Computed values

According to DFT (r2SCAN), a Zn atom (bonded to 4 O; 2.36 Å from the defect) at interstitial H (charge -1; as a hydroxyl; nearest metals Zn at 2.4 Å, In at 2.7 Å, In at 3.1 Å, Ga at 3.1 Å and Ga at 3.2 Å) in a-In–Ga–Zn–O with cation ratio In:Ga:Zn = 4:1:1 (remark: such values missed their lab check; a learned potential made the glass; it may ionize in a larger cell; metals trap two of the electrons, and in HSE06 such forms are almost never as stable as charge +1; includes a lasting rearrangement of the glass; the sign means little, as η is near 1) has a quadrupole coupling C_Q of ⁶⁷Zn of 9.6 MHz and a field-gradient asymmetry η of 0.97.

At the DFT (r2SCAN) level, a Zn atom (bonded to 4 O; 3.91 Å from the defect) at interstitial H (charge -1; as a hydroxyl; nearest metals Ga at 2.4 Å, Ga at 2.5 Å, Ga at 2.6 Å, Ga at 2.6 Å and Ga at 2.9 Å) in a-GaZnO (Ga:Zn = 5:1) (remark: such values missed their lab check; a learned potential made the glass; metals trap two of the electrons; includes a lasting rearrangement of the glass) shows a quadrupole coupling C_Q of ⁶⁷Zn of 21.1 MHz and a field-gradient asymmetry η of 0.89.

According to LAK on r2SCAN geometries, a Zn atom (with a share of the trapped electrons; neighbours O at 1.93, 2.03 and 2.07 Å; nearest metal Zn at 2.40 Å; 1.83 Å from the defect) at an O vacancy (charge 0; the missing O was bonded to 1 Ga and 3 Zn; nearest metals Zn at 1.7 Å, Zn at 1.8 Å, Zn at 1.9 Å, Ga at 3.0 Å and Zn at 3.2 Å) in a-GaZnO (Ga:Zn = 1:2) (remark: such values missed their lab check; a learned potential made the glass; includes a lasting rearrangement of the glass; the sign means little, as η is near 1) has a quadrupole coupling C_Q of ⁶⁷Zn of -19.0 MHz and a field-gradient asymmetry η of 0.99.

At the LAK on r2SCAN geometries level, a Zn atom (bonded to 4 O; 2.97 Å from the defect) at an O vacancy (charge 0; the missing O was bonded to 3 In and 1 Zn; nearest metals Zn at 1.7 Å, In at 2.0 Å, In at 2.2 Å, In at 2.8 Å and Zn at 3.0 Å) in a-In–Ga–Zn–O with cation ratio In:Ga:Zn = 5:1:3 (remark: such values missed their lab check; a learned potential made the glass; it may ionize in a larger cell) shows a quadrupole coupling C_Q of ⁶⁷Zn of -27.8 MHz.

According to LAK on r2SCAN geometries, a Zn atom (bonded to 4 O at 1.90 to 2.05 Å) in a-InZnO (In:Zn = 2:1) (undefected host, quenched structure no. 5) (remark: such values missed their lab check; a learned potential made the glass) has a quadrupole coupling C_Q of ⁶⁷Zn of -12.9 MHz.

According to LAK on r2SCAN geometries, a Zn atom (bonded to 4 O; 3.97 Å from the defect) at an O vacancy (charge 0; the missing O was bonded to 1 In and 2 Zn; nearest metals Zn at 1.6 Å, Zn at 1.7 Å, In at 1.8 Å, Zn at 2.8 Å and In at 3.0 Å) in a-In–Ga–Zn–O with cation ratio In:Ga:Zn = 1:1:4 (remark: such values missed their lab check; a learned potential made the glass; the sign means little, as η is near 1) has a quadrupole coupling C_Q of ⁶⁷Zn of -12.6 MHz.

According to LAK on r2SCAN geometries, a Zn atom (bonded to 5 O at 2.01 to 2.16 Å) in a-In–Ga–Zn–O with cation ratio In:Ga:Zn = 2:1:2 (undefected host, quenched structure no. 5) (remark: such values missed their lab check; a learned potential made the glass) has a quadrupole coupling C_Q of ⁶⁷Zn of 17.4 MHz.

At the HSE06 on r2SCAN geometries level, a Zn atom (bonded to 3 O; to 4 O without the defect; 2.65 Å from the defect) at an O vacancy holding one H (charge +1; as H on metal; the missing O was bonded to 2 In and 2 Zn; nearest metals Zn at 1.8 Å, In at 2.0 Å, In at 2.5 Å, Zn at 2.7 Å and In at 3.5 Å) in a-In–Ga–Zn–O with cation ratio In:Ga:Zn = 2:1:3 (remark: such values missed their lab check; a learned potential made the glass) shows a quadrupole coupling C_Q of ⁶⁷Zn of 52.2 MHz.

At the HSE06 on r2SCAN geometries level, a Zn atom (bonded to 4 O; 3.45 Å from the defect) at interstitial H (charge +1; as a hydroxyl; nearest metals Zn at 2.4 Å, In at 2.5 Å, Zn at 2.6 Å, Ga at 2.8 Å and Zn at 3.5 Å) in a-In–Ga–Zn–O with cation ratio In:Ga:Zn = 1:3:2 (remark: such values missed their lab check; a learned potential made the glass) shows a quadrupole coupling C_Q of ⁶⁷Zn of 13.1 MHz.

According to DFT (r2SCAN), a Zn atom (bonded to 4 O; to 3 O without the defect; 2.53 Å from the defect) at interstitial H (charge -1; as a hydroxyl; nearest metals Zn at 2.4 Å, Zn at 2.5 Å, Zn at 2.5 Å, Zn at 2.6 Å and Ga at 2.8 Å) in a-GaZnO (Ga:Zn = 1:5) (remark: such values missed their lab check; a learned potential made the glass; metals trap two of the electrons, and in HSE06 such forms are almost never as stable as charge +1; includes a lasting rearrangement of the glass) has a quadrupole coupling C_Q of ⁶⁷Zn of 24.9 MHz and a field-gradient asymmetry η of 0.53.

According to DFT (r2SCAN), a Zn atom (bonded to 5 O; 2.13 Å from the defect) at an O vacancy (charge +2; the missing O was bonded to 3 In and 1 Zn; nearest metals Zn at 2.1 Å, In at 2.4 Å, In at 2.5 Å, In at 2.6 Å and In at 3.1 Å) in a-InZnO (In:Zn = 5:1) (remark: such values missed their lab check; a learned potential made the glass) has a quadrupole coupling C_Q of ⁶⁷Zn of -37.3 MHz and a field-gradient asymmetry η of 0.59.

At the LAK on r2SCAN geometries level, a Zn atom (bonded to 4 O at 1.95 to 2.11 Å) in a-InZnO (In:Zn = 1:5) (undefected host, quenched structure no. 6) (remark: such values missed their lab check; a learned potential made the glass) shows a quadrupole coupling C_Q of ⁶⁷Zn of 36.6 MHz.

At the LAK on r2SCAN geometries level, a Zn atom (bonded to 4 O; 3.38 Å from the defect) at an O vacancy (charge 0; the missing O was bonded to 1 In and 2 Ga; nearest metals In at 1.6 Å, Ga at 1.7 Å, Ga at 2.2 Å, Zn at 3.4 Å and Zn at 3.5 Å) in a-In–Ga–Zn–O with cation ratio In:Ga:Zn = 2:1:1 (remark: such values missed their lab check; a learned potential made the glass) shows a quadrupole coupling C_Q of ⁶⁷Zn of 24.8 MHz.

According to HSE06 on r2SCAN geometries, a Zn atom (bonded to 4 O; 3.71 Å from the defect) at an O vacancy (charge +2; the missing O was bonded to 1 Ga and 3 Zn; nearest metals Zn at 2.3 Å, Zn at 2.5 Å, Zn at 2.6 Å, Ga at 2.8 Å and Zn at 3.2 Å) in a-In–Ga–Zn–O with cation ratio In:Ga:Zn = 1:3:6 (remark: such values missed their lab check; a learned potential made the glass; includes a lasting rearrangement of the glass) has a quadrupole coupling C_Q of ⁶⁷Zn of -18.2 MHz.

At the LAK on r2SCAN geometries level, a Zn atom (bonded to 4 O; 2.38 Å from the defect) at an O vacancy (charge 0; the missing O was bonded to 4 Zn; nearest metals Zn at 1.6 Å, Zn at 1.7 Å, Zn at 1.8 Å, Zn at 2.4 Å and Zn at 3.4 Å) in a-InZnO (In:Zn = 1:2) (remark: such values missed their lab check; a learned potential made the glass) shows a quadrupole coupling C_Q of ⁶⁷Zn of -19.2 MHz.

According to HSE06 on r2SCAN geometries, a Zn atom (bonded to 3 O and 2 H; to 4 O without the defect; 1.76 Å from the defect) at an O vacancy holding two H (charge 0; as two H on metals; the missing O was bonded to 2 Ga and 1 Zn; nearest metals Ga at 1.8 Å, Zn at 2.0 Å, Zn at 3.0 Å, Zn at 3.1 Å and Ga at 3.2 Å) in a-GaZnO (Ga:Zn = 1:1) (remark: such values missed their lab check; a learned potential made the glass; includes a lasting rearrangement of the glass) has a quadrupole coupling C_Q of ⁶⁷Zn of 33.8 MHz.

At the HSE06 on r2SCAN geometries level, a Zn atom (bonded to 5 O; 3.64 Å from the defect) at an O vacancy with one H 2.0 Å away (charge -1; as H on metal; the missing O was bonded to 1 In, 1 Ga and 1 Zn; the metals nearest to the vacant site are Zn at 1.6 Å, Ga at 1.7 Å, In at 2.3 Å, Zn at 3.4 Å and In at 3.4 Å) in amorphous In-Ga-Zn oxide (In:Ga:Zn = 5:1:6) (remark: such values missed their lab check; a learned potential made the glass; it may ionize in a larger cell; metals trap two of the electrons, and in HSE06 such forms are almost never as stable as charge +1) shows a quadrupole coupling C_Q of ⁶⁷Zn of -24.8 MHz.

At the LAK on r2SCAN geometries level, a Zn atom (neighbours O at 2.02, 2.06, 2.07 and 2.12 Å; H at 1.72 Å; nearest metal Zn at 2.82 Å; 1.72 Å from the defect) at an O vacancy with one H 4.4 Å away (charge +1; as H on metal; the missing O was bonded to 2 Ga and 1 Zn; the metals nearest to the vacant site are Ga at 1.8 Å, Ga at 2.0 Å, Zn at 2.7 Å, Zn at 2.9 Å and Zn at 3.2 Å) in amorphous InGaZnO4 (cooled at 3 K/ps) (remark: such values missed their lab check; a learned potential made the glass) shows a quadrupole coupling C_Q of ⁶⁷Zn of 17.9 MHz and a field-gradient asymmetry η of 0.25.

According to DFT (r2SCAN), a Zn atom (bonded to 4 O; 2.66 Å from the defect) at interstitial H (charge -1; as a hydroxyl; nearest metals Zn at 2.2 Å, In at 2.4 Å, Zn at 2.4 Å, Zn at 2.7 Å and Zn at 3.0 Å) in a-In–Ga–Zn–O with cation ratio In:Ga:Zn = 1:1:2 (remark: such values missed their lab check; a learned potential made the glass; it may ionize in a larger cell; metals trap two of the electrons, and in HSE06 such forms are almost never as stable as charge +1) has a quadrupole coupling C_Q of ⁶⁷Zn of 23.2 MHz and a field-gradient asymmetry η of 0.50.

At the LAK on r2SCAN geometries level, a Zn atom (bonded to 4 O; 2.84 Å from the defect) at interstitial H (charge +1; as a hydroxyl; nearest metals Ga at 2.5 Å, Ga at 2.6 Å, Ga at 2.6 Å, Zn at 2.7 Å and In at 2.8 Å) in a-In–Ga–Zn–O with cation ratio In:Ga:Zn = 2:3:1 (remark: such values missed their lab check; a learned potential made the glass) shows a quadrupole coupling C_Q of ⁶⁷Zn of 18.3 MHz.

According to LAK on r2SCAN geometries, a Zn atom (bonded to 4 O; to 3 O without the defect; 3.93 Å from the defect) at an O vacancy holding one H (charge +1; as H on metal; the missing O was bonded to 2 Ga and 1 Zn; nearest metals Ga at 1.7 Å, Zn at 3.0 Å, Ga at 3.0 Å, Ga at 3.2 Å and Ga at 3.5 Å) in a-GaZnO (Ga:Zn = 2:1) (remark: such values missed their lab check; a learned potential made the glass; includes a lasting rearrangement of the glass) has a quadrupole coupling C_Q of ⁶⁷Zn of 41.8 MHz.

At the HSE06 on r2SCAN geometries level, a Zn atom (bonded to 3 O; to 4 O without the defect; 3.52 Å from the defect) at an O vacancy (charge +2; the missing O was bonded to 2 In and 1 Ga; nearest metals Ga at 1.8 Å, In at 2.0 Å, In at 2.5 Å, In at 3.4 Å and Zn at 3.5 Å) in a-In–Ga–Zn–O with cation ratio In:Ga:Zn = 3:1:1 (remark: such values missed their lab check; a learned potential made the glass; includes a lasting rearrangement of the glass) shows a quadrupole coupling C_Q of ⁶⁷Zn of 47.6 MHz.

According to HSE06 on r2SCAN geometries, a Zn atom (bonded to 4 O; 3.10 Å from the defect) at two interstitial H from a split H2 (charge 0; as one H on metal and a hydroxyl; the metals nearest to either H are Zn at 1.6 Å, Zn at 1.7 Å, Zn at 2.5 Å, Zn at 2.5 Å and In at 2.7 Å) in a-InZnO (In:Zn = 1:3) (remark: such values missed their lab check; a learned potential made the glass; includes a lasting rearrangement of the glass) has a quadrupole coupling C_Q of ⁶⁷Zn of 16.4 MHz.

At the r2SCAN with semicore states level, a Zn atom (bonded to 5 O at 1.91 to 2.30 Å) in a-In–Ga–Zn–O with cation ratio In:Ga:Zn = 10:1:1 (undefected host, quenched structure no. 5) (remark: such values missed their lab check; a learned potential made the glass) shows a quadrupole coupling C_Q of ⁶⁷Zn of -27.0 MHz.